Simulation summary

| formula | space group | theory | theoretical density [g/cm^3] | decomposition energy ΔEd (compound minus competing phases) [meV/atom] | E_coh [eV atom⁻¹] | DOS at the Fermi level [per eV per atom] |
|---|---|---|---|---|---|---|
| BaGa2Ge2 | I4/mmm | DFT (PBE) | 5.81 | 51 | 3.29 | 0.41 |